Calculated properties

According to SG4, ordered Zn0.25Hg0.75Te (space group P-43m, no. 215) (remark: without LO-TO splitting) has a top optical phonon of 167 cm-1. According to PET-OMAD-S (machine-learned potential), ZrAl2Ge (space group I4/mmm, no. 139) (remark: without LO-TO splitting) has a top optical phonon of 314 cm-1.